{"compound": "bare Si(100)-p(2×2) surface with asymmetric dimers", "system": "one impact of a neutral 50 eV Ar atom, incident along the surface normal, on a trajectory passing 1.31 Å from the Si atom 0.7 Å below the top and 0.90 Å from the Si atom 1.4 Å below the top, substrate at 0 K, depth measured down from the topmost host atom, negative above it", "method": "r²SCAN molecular dynamics", "remark": "one trajectory, not a mean", "distance between the projectile and the closest atom at time 24.4 fs [Å]": 1.46, "distance between the projectile and the closest atom at time 33.5 fs [Å]": 2.13, "distance between the projectile and the closest atom at time 91.1 fs [Å]": 2.52, "distance between the projectile and the closest atom at time 193.7 fs [Å]": 3.19, "distance between the projectile and the closest atom at time 244.7 fs [Å]": 2.93, "distance between the projectile and the closest atom at time 307.7 fs [Å]": 3.99}
{"compound": "added boron atom in amorphous Ti35Al15N50", "system": "in one cell, at the highest saddle of the easiest endless path, with nearby atoms N 1.37, Ti 2.00, Ti 2.06, Ti 2.18, Ti 2.40 Å away, without zero-point energy", "method": "r²SCAN", "remark": "not checked against measurements; for H in metallic glasses such barriers are mostly above the measured ones; a learned potential made the glass", "permeation activation energy of boron per atom, relative to α-rhombohedral B [eV]": 3.00}
{"compound": "α-cristobalite SiO2(101) at a hydroxyl coverage of 4.9 nm⁻² (one OH per silanol Si)", "system": "reaction O-H* + BEt3 → O-BEt2* + C2H6 (first ligand exchange), 1.63 nm² supercell", "method": "r²SCAN+rVV10", "ZPE correction to the activation energy relative to the adsorbed state [eV]": -0.08, "ZPE correction to the TS energy (relative to separated reactants) [eV]": -0.06, "ZPE contribution to the adsorption energy of the intact reactant [eV]": 0.02, "change in zero-point energy from isolated reactants to isolated products [eV]": -0.01}
{"compound": "SiO2/Si(001) stack (structure 3)", "system": "regular Si-Si bond with added O (charge 0; 1.5 Å into the Si from the interface; nearest its centre are O at 0.4 Å, Si at 1.5 Å and Si at 1.5 Å) in a stack", "method": "PBEsol on HSE06 geometries", "remark": "atoms' shifts narrowly missed their lab check; one small model of the interface", "initial-state contribution to the defect-induced Si 2p binding-energy shift ΔE_B of an individual atom 3.4 Å from the defect center (algebraically lower of 2 distinct shifts at that distance) [eV]": -0.07, "defect-induced initial-state Si 2p binding-energy shift for one atom 3.4 Å from the defect center (higher-valued of 2 site types at that distance) [eV]": 0.23, "initial-state contribution to the defect-induced Si 2p binding-energy shift ΔE_B of an individual atom 3.5 Å from the defect center (algebraically lower of 2 distinct shifts at that distance) [eV]": -0.42, "defect-induced initial-state Si 2p binding-energy shift for one atom 3.5 Å from the defect center (higher-valued of 2 site types at that distance) [eV]": 0.44, "Si 2p ΔBE due to the defect (initial state, single atom, r = 3.6 Å from the defect centre) [eV]": 0.11, "initial-state contribution to the defect-induced Si 2p binding-energy shift ΔE_B of an individual atom 3.7 Å from the defect center (algebraically lower of 2 distinct shifts at that distance) [eV]": 0.06}
{"compound": "Ge dangling bond with mixed back-bonding (two Si, one Ge) near SiO2-covered relaxed Si0.5Ge0.5(001)", "system": "1.4 Å into the Si0.5Ge0.5 from interface 1, total charge 0, reaction: Ge-H + H2O → Ge-OH + H2", "method": "RPBE", "remark": "one path at one site in one model; not checked against measurements", "ΔE‡ (forward) [eV]": 1.26, "reverse barrier [eV]": 0.87, "energy change of the reaction (products minus reactants) [eV]": 0.39}
{"compound": "Al/Cu-terminated θ-CuAl2(101) slab with adsorbed CN", "system": "surface cell area 1.41 nm²", "method": "optB88-vdW//rev-vdW-DF2", "remark": "not checked against measurements; the surface itself rearranges; at best metastable in rev-vdW-DF2; may be far too high, as forms that rebuild the surface were set aside", "mean formation energy per adsorbate at 7.8 per nm², referenced to CH4(g), NH3(g) and H2(g) [eV]": 2.28, "mean formation energy per adsorbate at 8.5 per nm², referenced to CH4(g), NH3(g) and H2(g) [eV]": 2.38}
{"compound": "the reaction Ru(EtCp)2* → Ru(EtCp)* + (EtCp)* on Ru(0001) precovered with 7.5 CO per nm²", "system": "1.59 nm² cell", "method": "harmonic transition-state theory on rev-vdW-DF2", "remark": "this method missed its lab check on clean surfaces' barriers; any barrier to entering the layer is left out; DFT didn't follow the whole path; may be too fast, as any rise to the separated fragments isn't counted", "log10 of the reactive sticking probability at 300 °C, assuming no blocking by the layer": -0.1}
{"compound": "bare Pd(111)", "system": "Ga atom (in CH3Ga; bonded to C, and to 3 Pd of the surface) of reacted GaMe3 (split into CH3Ga (on Pd) and 2 × CH3 (on Pd)), coverage 0.95 per nm²", "method": "RPBE ΔSCF on r²SCAN+rVV10 geometries", "remark": "not checked against measurements; other products may be lower", "work-function-corrected Ga 2p3/2 core-level shift relative to Ga bonded to 3 C in gaseous GaMe3 (adsorbate-free surface Φ added) [eV]": -1.70}
{"compound": "an uncharged 180° domain wall in an SnS-type monolayer of SnGeSe2 (Ge and Se above, Sn and Se below)", "system": "started between two rows, two walls per 10 cells", "method": "r²SCAN+rVV10", "remark": "not checked against measurements; the wall may be at a saddle, and functionals differ widely", "domain-wall energy per unit length (negative when stripes are favoured) [meV/Å]": 106.59, "DW width, steepest-gradient estimate between rows [Å]": 3.8, "maximum polar displacement within a domain as a fraction of the single-domain value": 0.99}
{"compound": "β-gallium(III) oxide", "space_group": "C2/m", "system": "Be substituting for Ga complexed with an O vacancy, charge -1, on the O site with 3 Ga at 1.84 to 1.94 Å and the Ga site with 6 O at 1.94 to 2.07 Å, atom: O with 1 Be at 1.61 Å and 3 Ga at 1.88 to 2.14 Å, 1.6 Å from the defect", "method": "r²SCAN ΔSCF", "remark": "such values missed their lab check", "oxygen 1s core-electron binding energy minus its value at the same site in the defect-free lattice [eV]": -0.18, "O 1s BE shift referenced to the mean over O sites in the pristine host [eV]": -0.08, "O 1s initial-state CLS vs. the equivalent site in defect-free bulk [eV]": -0.40, "ΔE_B(O 1s) due to final-state effects (vs. the same site in the pristine host) [eV]": 0.22}
{"compound": "amorphous In-Zn oxide (In:Zn = 1:3)", "system": "Zn atom (neighbours O at 2.00, 2.02 and 2.08 Å; H at 1.62 Å; nearest metal Zn at 2.68 Å; 1.62 Å from the defect) at an O vacancy with one H 3.0 Å away (charge -1; as H on metal; the missing O was bonded to 1 In and 3 Zn; the metals nearest to the vacant site are Zn at 1.4 Å, Zn at 1.5 Å, In at 2.1 Å, Zn at 2.5 Å and Zn at 3.2 Å)", "method": "HSE06 ΔSCF on r²SCAN geometries", "remark": "not checked against measurements; a learned potential made the glass; it may ionize in a larger cell; metals trap two of the electrons, and in HSE06 such forms are almost never as stable as charge +1; without the cell's charged background, about 0.2 eV higher per unit of positive charge", "ΔE_B(Zn 2p) with respect to the pristine-film Zn average [eV]": 0.32}
{"compound": "underdense amorphous InGaZnO4 of density 5.53 g/cm³", "system": "O atom (neighbours In at 2.06 Å (which has 5 O), In at 2.07 Å (5 O), In at 2.23 Å (6 O)), defect-free, melt-quenched sample 7, broadened by 1 eV, energy scale aligned to the experimental peak of ZnO", "method": "r²SCAN with a full core hole", "remark": "not checked against measurements; a learned potential made the glass", "X-ray absorption cross-section σ at O K-edge peak 1 of 2 [Mb]": 1.05, "σ_peak (O K-edge, 2nd of 2 peaks) [Mb]": 0.78}
{"compound": "Al-doped m-Hf0.25Zr0.75O2 (P21/c), 12.5 cat% Al, with 3.12% compensating O vacancies", "system": "fully relaxed, single Zr21Hf7Al4O62 SQS", "method": "r²SCAN+rVV10", "mean static relative permittivity at constant strain": 18.9, "minimum principal value of the static relative permittivity tensor at fixed strain": 15.7, "intermediate principal static dielectric constant (strain-clamped)": 20.3, "ε_max^S (static, largest principal value)": 20.8}
{"compound": "amorphous Ga-Zn mixed oxide with a molar Ga-to-Zn ratio of 2:1", "system": "Zn atom (bonded to 4 O; 3.68 Å from the defect) at an O vacancy holding one H (charge +1; as H on metal; the missing O was bonded to 3 Ga; nearest metals Ga at 1.6 Å, Ga at 2.2 Å, Ga at 2.7 Å, Zn at 3.2 Å and Ga at 3.5 Å)", "method": "LAK on r²SCAN geometries", "remark": "such values missed their lab check; a learned potential made the glass; the sign means little, as η is near 1", "⁶⁷Zn C_Q [MHz]": -15.7}
{"compound": "the first intermediate in the aqueous oxidation of the Ge-Si bond of Ge(SiH3)2(OH)-SiH3 (a cluster model of SiGe) by H2O2 with HF", "system": "3 further explicit waters, etchant at 1 mol/L, its parts already together, multistep oxidation; at this point: with the bond whole", "method": "ωB97M-V/SMD//B3LYP-D4", "Ge(central)–Si(leaving) Wiberg index": 0.91, "intrinsic atomic orbital (IAO) charge on the Ge center [e]": 0.22, "charge of the departing Si atom in the intrinsic atomic orbital basis [e]": 0.61}
{"compound": "PH2 adsorbed on RuAl(110) exposing both Al and Ru atoms", "method": "optB88-vdW//rev-vdW-DF2", "remark": "the same calculation in rev-vdW-DF2 missed its lab check", "ΔE_form (ref. PH3(g) and H2(g)) [eV]": -1.99}
{"compound": "bare wurtzite ZnO(10-10)", "system": "etch step SOCl2(g) → Cl (on 2 Zn) + SOCl (on 1 O and 1 Zn), with the surface's Zn-O formed, and Zn-O parted (SOCl2 breaking its S-Cl bond), 1.34 nm² cell", "method": "r²SCAN+rVV10", "remark": "not checked against measurements; no saddle was found; the barrier from the intact adsorbed state is unknown", "kinetic barrier from the starting point of the reaction pathway [eV]": 0.00}
{"compound": "amorphous In-Ga-Zn oxide (In:Ga:Zn = 1:3:6)", "system": "O atom (neighbours Ga at 1.82 Å (which has 4 O), Ga at 1.90 Å (3 O), Zn at 1.97 Å (4 O); 2.62 Å from the defect) at an O vacancy holding one H (charge +1; as H on metal; the missing O was bonded to 1 Ga and 2 Zn; nearest metals Zn at 1.8 Å, Ga at 1.8 Å, Ga at 2.8 Å, Zn at 2.9 Å and Zn at 3.4 Å)", "method": "LAK ΔSCF on r²SCAN geometries", "remark": "not checked against measurements; a learned potential made the glass; without the cell's charged background, about 0.2 eV higher per unit of positive charge", "ΔE_B(O 1s) with respect to the pristine-film O average [eV]": -0.06}
{"compound": "aqueous one-electron couple [NiF4(H2O)2]⁻ + e⁻ ⇌ [NiF4(H2O)2]²⁻", "method": "ωB97M-V/SMD//B3LYP-D4 with 12 explicit outer waters", "remark": "the method's mean absolute error on like measurements is 0.19 V; a species may have a lower form", "standard reduction potential vs. SHE [V]": 2.33}
{"compound": "aqueous cleavage of the B-O bond of B(OH)F-OSi(OH)3 (a cluster model of borosilicate glass) by F⁻ with NH4⁺", "system": "associative mechanism, 3 additional explicit waters, preformed etchant complex at 1 mol/L", "method": "ωB97M-V/SMD//B3LYP-D4", "remark": "this method missed its lab check; no saddle was found, so a constrained structure stands in for it", "free energy at 25 °C of the third activated complex (cleavage of the B-O bond) with the separated reactants taken as zero [kJ mol⁻¹]": 49.7}
{"compound": "2H-molybdenum disulphide", "space_group": "P6_3/mmc", "system": "C substituting for S complexed with P substituting for S, 2H polytype, at the measured lattice, charge -1, C3v symmetry, local vibrational mode: the highest of 2, 2-fold degenerate", "method": "r²SCAN", "harmonic vibrational frequency shift on substituting ¹³C for the defect's ¹²C [cm⁻¹]": -25.4}
{"compound": "α-aluminum oxide", "space_group": "R-3c", "system": "Hg substituting for Al, charge +1, spin 1, about C3 symmetry, nucleus: Hg with 6 O at 2.06 to 2.17 Å, part of the defect and with the most spin", "method": "PBEsol on HSE06 geometries", "spin-up minus spin-down electron count in the atom's Voronoi cell [electrons]": 0.419}
{"compound": "B1 magnesia", "system": "N substituting for O, total magnetic moment 1 μB for q = 0 and 0 μB for q = -1", "method": "DD-r²SCAN", "remark": "such values missed their lab check", "spectral width of the emission at T = 0 K (e⁻ capture, initial q = 0) [eV]": 0.74}
{"compound": "C54-TiSi2(111) surface step TiI4(a) → TiI3(a) + I(a) (Si-terminated, 8.8 CH3/nm² preadsorbed)", "system": "surface cell area 1.36 nm²", "method": "harmonic transition-state theory on r²SCAN+rVV10//rev-vdW-DF2", "remark": "the same calculation in rev-vdW-DF2 missed its lab check on clean surfaces' barriers; the surface itself rearranges; the layer rearranges into a higher form than its reference, and a lower one may exist; may include a further rebuilding of the surface; may be too fast, as any rise to the separated fragments isn't counted", "200 °C forward rate constant, log10(k/s⁻¹)": -0.7, "300 °C forward rate constant, log10(k/s⁻¹)": 1.5, "400 °C forward rate constant, log10(k/s⁻¹)": 3.1, "log10 of the reactive sticking probability at 300 °C, assuming no blocking by the layer": -10.0}
{"compound": "trigonal W2C (tungsten semicarbide)", "space_group": "P-31m", "system": "Li in solid solution, Δμ_i ≤ 0 and vacancy E_f ≥ 0 as the only bounds on the rich limits, no limits from other compounds", "method": "RPBE on r²SCAN geometries", "remark": "not checked against measurements", "W-rich equilibrium activation enthalpy of interstitial diffusion, with its most stable site as the zero of energy [eV]": 4.66, "C-rich equilibrium activation enthalpy of interstitial diffusion, with its most stable site as the zero of energy [eV]": 4.72}
{"compound": "gaseous Mo(NtBu)2Me2", "system": "name: bis(tert-butylimido)dimethylmolybdenum", "method": "G0W0@ωB97X-D3(BJ)//ωB97X-D3(BJ)", "remark": "not checked against measurements", "electron binding energy of occupied level 7, numbered downward from the highest with degenerate levels taken together [eV]": 12.2, "electron binding energy of occupied level 8, numbered downward from the highest with degenerate levels taken together [eV]": 12.5, "electron binding energy of occupied level 9, numbered downward from the highest with degenerate levels taken together [eV]": 12.8, "electron binding energy of occupied level 10, numbered downward from the highest with degenerate levels taken together [eV]": 13.1, "electron binding energy of occupied level 11, numbered downward from the highest with degenerate levels taken together [eV]": 13.6, "electron binding energy of occupied level 12, numbered downward from the highest with degenerate levels taken together [eV]": 13.8}
{"compound": "tetragonal ZnMgSe2", "space_group": "P-4m2", "system": "Hf substituting for Zn, ordered phase of the alloy", "method": "HSE06", "emission bandwidth at 300 K for hole capture by a center of charge +1 [eV]": 0.36}
{"compound": "Al(CH2CHCH2) on the Al-terminated (10-11) surface of Ni2Al3", "method": "rev-vdW-DF2", "adsorbate net charge from Bader charge analysis [e]": -1.08, "work function change upon adsorption at one adsorbate per 1.21 nm² [eV]": 0.22, "maximum harmonic vibrational wavenumber of the adsorbate [cm⁻¹]": 3012}
{"compound": "Pd in fcc Rh at the Σ = 11 symmetric tilt boundary, GB plane (113), rotation axis [1-10]", "system": "areal solute density 1/0.84 nm⁻²", "method": "r²SCAN", "remark": "only its sign was checked against measurements", "Rice-Wang change in cleavage work per impurity atom (negative when embrittling), impurity at its minimum-energy site on either cleaved surface [eV]": -0.47, "change in work of separation per unit area (solute at its most stable site on either fracture surface) [J/m²]": -0.09}
{"compound": "untwisted (0°) bilayer GaS under in-plane interlayer translation from AbbA BccB to AbbA CaaC", "system": "strain: -4% biaxial, stacking order: bottom → top, anions: uppercase", "method": "optB86b-vdW", "remark": "not checked against measurements", "unit-cell parameter frozen at the single-layer value for the imposed strain [Å]": 3.448, "change in the electrostatic potential discontinuity, top-side minus bottom-side vacuum [mV]": 33.7, "out-of-plane 2D switchable polarisation (magnitude of ΔP_z/2) [pC/m]": 0.149, "theoretical shear strength for interlayer slip [MPa]": 266, "C11 component of the monolayer's 2D stiffness tensor [N/m]": 112.5, "C12 component of the monolayer's 2D stiffness tensor [N/m]": 33.0}
{"compound": "alpha-germanium", "system": "Ga on a lattice site complexed with S on a lattice site, total magnetic moment 1 μB for q = 0 and 0 μB for q = -1", "method": "HSE06", "remark": "it has rearranged away from the named sites; one vibration describes it poorly; from an extrapolated curve; such barriers missed their lab check, and real ones can be far lower", "classical hole-capture energy barrier from the crossing of the configuration-coordinate curves, initial charge -1 [eV]": 0.00}
{"compound": "o-hafnia", "space_group": "Pca2_1", "system": "Ti substituting for Hf complexed with Zr substituting for Hf, charge -2, spin 1, about C1 symmetry, nucleus: O with 3 Hf at 2.11 to 2.17 Å and 1 Ti at 2.19 Å, 2.19 Å from the atom with the most spin", "method": "r²SCAN on HSE06 geometries", "remark": "the electron may be partly the host's own; in a test radical the isotropic part was over 25% off the all-electron value", "isotropic ¹⁷O hyperfine constant A_iso [MHz]": 0.41, "axial component of the ¹⁷O hyperfine tensor, (A∥ − A_iso)/2 [MHz]": 0.50}